Formula; Symmetry; System; Method; Remark; Result
Li2ZnGeS4; Pc; Sb substituting for Ge, 1 in 4; DFT-r2SCAN; -; "net spin magnetic moment per cell 1 μB; max. atomic spin moment ms 0.177 μB"
zinc-blende BeSe; F-43m; Ag substituting for Be, 1 in 27; DFT-HSE06; doubtful; net spin magnetic moment per cell 1 μB